Calculated properties

Q: What does PBEsol ΔSCF on r2SCAN+rVV10 geometries give for a C atom (in C4H13AlN; bonded to 2 H, N and C) of the adsorbed product of the step O-H* + AlH3(NEtMe2) → O-AlH2(NEtMe2)* + H2 on hydroxylated α-Al2O3(0001), with 15.3 bridging OH per nm² (coverage 0.73 per nm²) (remark: its lab check passed, but had no case like this; the product may have lower forms)?
A: The C 1s BE (vs. E_vac of the adsorbate-free surface, one-point calibration to experiment) is 290.22 eV.